Simulation summary

Task: estimate the HSE06 with spin–orbit coupling result for n-type conduction in LaMgCuP₂ (space group P3m1).
Answer: highest power factor over relaxation time (with a coefficient of at least 100 microvolt per K, 300 K) 14 ×10¹⁰ W/(m K² s)

Q: What does r2SCAN with spin–orbit coupling give for n-type conduction in KCu₃Te₂ (space group C2/m) (remark: The undoped crystal's own electrons and holes change the coefficient by 10 μV/K or more up to 10¹⁸ per cm³ at 900 K, and the second set's often at heavier doping and lower temperature too. Those values hang on the gap, and on giving electrons and holes the same relaxation time. r2SCAN usually makes a gap too narrow. HSE06 gives these bands a gap of 1.28 eV)?
A: The highest power factor over relaxation time (with a coefficient of at least 100 microvolt per K, 300 K) is 11 ×10¹⁰ W/(m K² s).